{"formula": "La₂ZnO₄", "sg": "#64", "case": "element: O, face: (0 1 0)", "xc": "r²SCAN", "surface oxygen vacancy formation energy [eV]": 3.99}
{"formula": "ErMn₂O₅", "sg": "#55", "case": "element: O, face: (1 0 0)", "xc": "r2SCAN+U", "surface oxygen vacancy formation energy [eV]": 2.35}
{"formula": "CaAl₂O(BO₃)₂", "sg": "#167", "xc": "r²SCAN", "surface oxygen vacancy formation energy [eV]": 5.85}
{"formula": "CaV₃O₈", "sg": "#11", "case": "element: O", "xc": "r2SCAN+U", "surface oxygen vacancy formation energy [eV]": 2.49}
{"formula": "Ba₈HfTi₇O₂₄", "sg": "#107", "xc": "r²SCAN", "surface oxygen vacancy formation energy [eV]": 5.78}
{"formula": "Li₂ZrTeO₆", "sg": "#146", "case": "element: O, face: (1 1 0)", "xc": "r²SCAN", "surface oxygen vacancy formation energy [eV]": 0.19}
{"formula": "Sc₂W₃O₁₂ (scandium tungstate)", "sg": "#60", "case": "element: O", "xc": "r²SCAN", "surface oxygen vacancy formation energy [eV]": 4.64}
{"formula": "Rb₂VO₃", "sg": "#64", "case": "element: O", "xc": "r2SCAN+U", "surface oxygen vacancy formation energy [eV]": 5.16}
{"formula": "InWO₄", "sg": "#65", "xc": "r2SCAN+U", "surface oxygen vacancy formation energy [eV]": 4.19}
{"formula": "Y3MoO7", "sg": "C2221", "xc": "r2SCAN+U", "surface oxygen vacancy formation energy [eV]": 4.02}
{"formula": "Li₃Ti₂V₃O₁₀", "sg": "#2", "xc": "r2SCAN+U", "surface oxygen vacancy formation energy [eV]": 4.89}
{"formula": "Sr2V3O9", "sg": "Cc", "xc": "r2SCAN+U", "surface oxygen vacancy formation energy [eV]": 3.04}
{"formula": "Ni₄TiGeO₈", "sg": "#216", "xc": "r2SCAN+U", "surface oxygen vacancy formation energy [eV]": 2.63}
{"formula": "NiAsO₃", "sg": "#162", "case": "element: O", "xc": "r2SCAN+U", "surface oxygen vacancy formation energy [eV]": 1.08}
{"formula": "ferroelectric perovskite cadmium titanate", "sg": "#33", "xc": "r²SCAN", "surface oxygen vacancy formation energy [eV]": 3.85}
{"formula": "orthorhombic bismuth tantalate", "xc": "r²SCAN", "surface oxygen vacancy formation energy [eV]": 3.91}
{"formula": "TiV₂O₄", "sg": "#227", "xc": "r2SCAN+U", "surface oxygen vacancy formation energy [eV]": 5.30}
{"formula": "wolframite-type iron tungstate", "xc": "r2SCAN+U", "surface oxygen vacancy formation energy [eV]": 4.70}
{"formula": "Sc₃VO₆", "sg": "#206", "case": "element: O", "xc": "r2SCAN+U", "surface oxygen vacancy formation energy [eV]": 5.52}
{"formula": "Y₃VO₆", "sg": "#148", "xc": "r2SCAN+U", "surface oxygen vacancy formation energy [eV]": 4.69}
{"formula": "Ba₃SnO₄", "sg": "#31", "xc": "r²SCAN", "surface oxygen vacancy formation energy [eV]": 4.20}
{"formula": "MgVO₃", "sg": "#2", "case": "element: O, face: (1 0 -1)", "xc": "r2SCAN+U", "surface oxygen vacancy formation energy [eV]": 3.88}
{"formula": "FeTiO3", "sg": "P-1", "xc": "r2SCAN+U", "surface oxygen vacancy formation energy [eV]": 5.66}
{"formula": "calcite-type vanadium borate", "xc": "r2SCAN+U", "surface oxygen vacancy formation energy [eV]": 6.01}
{"formula": "Ba₃Hf₂O₇", "sg": "#139", "xc": "r²SCAN", "surface oxygen vacancy formation energy [eV]": 6.07}
{"formula": "Sr₆PbO₈", "sg": "#225", "xc": "r²SCAN", "surface oxygen vacancy formation energy [eV]": 2.35}
{"formula": "pyrochlore Lu2V2O7", "sg": "Fd-3m", "xc": "r2SCAN+U", "surface oxygen vacancy formation energy [eV]": 2.52}
{"formula": "tetragonal magnesium manganite", "xc": "r2SCAN+U", "surface oxygen vacancy formation energy [eV]": 3.32}
{"formula": "Mn₂Sn₃O₈", "sg": "#186", "case": "element: O", "xc": "r2SCAN+U", "surface oxygen vacancy formation energy [eV]": 3.13}
{"formula": "YMoO₃", "sg": "#62", "xc": "r2SCAN+U", "surface oxygen vacancy formation energy [eV]": 4.99}
{"formula": "Ca₃Co₂O₇", "sg": "#36", "xc": "r²SCAN", "surface oxygen vacancy formation energy [eV]": 1.27}
{"formula": "NdHfSbO6", "sg": "P312", "xc": "r²SCAN", "surface oxygen vacancy formation energy [eV]": 2.86}